{"formula": "BaCu(PO4)F", "sg": "P2_12_12_1", "case": "300 K", "xc": "DFT-r2SCAN", "lattice thermal conductivity along the a axis within a single 100 nm grain [W/m·K]": 1.2, "b-axis lattice thermal conductivity of a single 100 nm grain [W/m·K]": 1.6, "lattice contribution to the thermal conductivity along c within one grain of size 100 nm [W/m·K]": 1.4}